Simulation summary

With rev-vdW-DF2, we obtain for an ordered monolayer of the phosphonic acid C12H24F3O3P (R-PO(OH)2 → RPO3H* + ½ H2, R = 12,12,12-trifluorododecyl) on Ir(111) (clean surface) (coverage 3.93 molecules nm⁻², 1 per surface cell) (remark: not checked against measurements) a WF of the uncoated surface of 5.78 eV. With rev-vdW-DF2, we obtain for an ordered monolayer of the phosphonic acid C6H7O3P (R-PO(OH)2 → RPO3H* + ½ H2, R = phenyl) on bare Cu(110) (3.19 molecules per nm², 2 per cell) (remark: not checked against measurements) a WF of the uncoated surface of 4.72 eV. With BEEF-vdW on rev-vdW-DF2 geometries, we obtain for an ordered monolayer of the thiol C6HF5S (R-SH → RS* + ½ H2, R = pentafluorophenyl) on Al(111) (clean surface) (coverage 4.15 molecules nm⁻², 2 per surface cell) (remark: not checked against measurements) a WF of the uncoated surface of 4.27 eV.